First-principles data

crystal; symmetry; case; functional; remark; result; measured
delta-Al3Ni2; -; Zr-on-Al substitution (Zr_Al) (6-fold site), 1 in every 18 substituted; mBEEF; -; density of states within about 0.4 eV of the Fermi energy 0.299 states/eV per atom; -
Pd6Sn2P; #157; neutral interstitial C (C_i), supercell size: 27 atoms; PBEsol; -; density of states within about 0.4 eV of the Fermi energy 0.343 states/eV per atom; -
SiGe; #115; Bi-on-Ge substitution (Bi_Ge) (next to 4 Si), 1 in every 32 substituted; r2SCAN+rVV10; -; "computed largest energy gap near the Fermi level 0.350 eV; computed energy gap between occupied and unoccupied states 0.000 eV"; Si0.5Ge0.5 (alloy, amorphous): optical gap 1.43 eV (film, hydrogenated a-Si,Ge:H, about 50 at.% Ge, magnetron sputtered, Tauc plot)
WMoSTe3; #6; -; rVV10; -; density of states within about 0.4 eV of the Fermi energy 0.350 states/eV per atom; -
SrPb3S4; #65; neutral missing Pb atom (v_Pb) (site 1 of 2), supercell size: 32 atoms; SOGGA; -; "computed largest energy gap near the Fermi level 0.732 eV; computed energy gap between occupied and unoccupied states 0.000 eV"; -
Au4ZnHgGe2S8; #6; -; r2SCAN; -; cell volume per atom 22.7 Å^3/atom; -
Li3Si; #71; -; MACE-MPA-0 (machine-learned potential); -; cell volume per atom 14.9 Å^3/atom; -
NbW2; #65; (1 0 0) face, 9.6 Å thick; r2SCAN; -; density of states within about 0.2 eV of the Fermi energy 0.826 states/eV per atom; -
MgNi2AuN; #123; As-on-N substitution (As_N), 25% As doping; r2SCAN; -; "average of the 6 shortest interatomic distances from the doping site 2.458 Å; relative change in mean atomic volume 10.18 %"; -
Mg3Cd3Zn2Se8; #81; neutral missing Cd atom (v_Cd) (site 2 of 2), supercell size: 32 atoms; PBEsol; doubtful: the moment doesn't fit the electron count, so bands are partly filled on this k-mesh; "total spin moment per cell 1.08 μ_B; largest atomic spin magnetic moment 0.156 μ_B"; -
MgCu9In2; #12; neutral missing Cu atom (v_Cu) (site 2 of 3), supercell size: 36 atoms; vdW-DF2; -; density of states within about 0.4 eV of the Fermi energy 0.348 states/eV per atom; -
yttrium scandate (YScO3); #62; Cr-on-Sc substitution (Cr_Sc), 1 in every 8 substituted; HSE06; -; substitutional energy 3.33 eV; -